Computed values

Within DD-r2SCAN, B on Si's site next to C on N's site in β-Si3N4 [P63/m] (in its lowest form at each charge) (remark: not checked against measurements) is found to have an ε(0/-) − Ev of 2.02 eV, a pressure coefficient of the (0/-1) transition level relative to the valence band maximum of 17 meV/GPa and a pressure coefficient of the (0/-1) transition level relative to the conduction band, as depth below the CBM of -3 meV/GPa. Within RPBE on rescaled r2SCAN geometries, WSi2 [I4/mmm] (remark: not checked against measurements) is found to have an area-normalised bulk conductance in the ballistic limit ([1-1-1] direction, 300 K) of 0.159 ×10¹⁵ S/m². The reaction O-H* + MoO2Cl2 → O-MoO2Cl* + HCl at a full inhibitor layer of tris(dimethylamino)(methyl)silane (bound by SiMe(NMe2)3 + H* → SiC5H15N2* + C2H7N; 1.4 per nm²), less one molecule per cell, on amorphous SiO2 with 4.1 OH per nm² (1.45 nm² cell, gas at 10 Pa) was studied in transition-state theory on r2SCAN+rVV10 (remark: not checked against measurements; one patch of a glass that a learned potential made; the slab has a lower form; with estimated vibrations), where its log10(net TOF / s⁻¹) at 250 °C, without competing reactions equals 0.8, its log10(net TOF / s⁻¹) at 400 °C, without competing reactions equals 0.4 and its log10(net TOF / s⁻¹) at 550 °C, without competing reactions equals 0.1. Within optB88-vdW//rev-vdW-DF2, HCHO adsorbed on the silicon-terminated (021) face of the C49 polymorph of TiSi2 (a axis shortest, b axis longest) (remark: the same calculation in rev-vdW-DF2 missed its lab check; the surface itself rearranges) is found to have a ΔE_ads (negative for stable adsorption) of -1.96 eV and a formation energy E_f with respect to gaseous CH4, H2O and H2 of 0.31 eV.